First-principles data

Crystal	Space group	Case	Theory	Remark	Result
ordered Sn1.25Si0.75GeC	#8	-	MS2	-	average DOS within approximately ±0.4 eV of the Fermi level 0.070 states/eV per atom
S2Se2V3	#8	-	DFT-LDA	-	average DOS within approximately ±0.4 eV of the Fermi level 0.661 states/eV per atom; spin polarization ratio near the Fermi energy 18.11 %; largest single-site spin moment (m_max) 1.600 μ_B
HfTaSSe3	P3m1	neutral S interstitial, 24-atom cell	HSEsol	doubtful: the average over energy may be far from the value at the Fermi level itself, and can even change the other way	average DOS within approximately ±0.4 eV of the Fermi level 0.105 states/eV per atom
BTa	#11	-	TASK	-	average DOS within approximately ±0.4 eV of the Fermi level 0.194 states/eV per atom
Al3LaPt4	#166	Zn substitutional on Al (8-fold site), substitution level 1/21	r2SCAN+SOC	-	average DOS within approximately ±0.4 eV of the Fermi level 0.284 states/eV per atom
C4OZr8	#115	-	DFT (PBEsol)	-	average DOS within approximately ±0.4 eV of the Fermi level 0.539 states/eV per atom
Co3Ni	I4/mmm	Zn substituting for Co (site 2 of 2), 1 in 24	r2SCAN meta-GGA	-	average DOS within approximately ±0.4 eV of the Fermi level 0.815 states/eV per atom; spin polarization ratio near the Fermi energy -67.05 %; net spin magnetic moment per cell 47.3 μ_B; largest single-site spin moment (m_max) 1.980 μ_B
BIr6Ti2	#225	Sc substitutional on Ti, substitution level 1/8	r2SCAN meta-GGA	-	average DOS within approximately ±0.4 eV of the Fermi level 0.335 states/eV per atom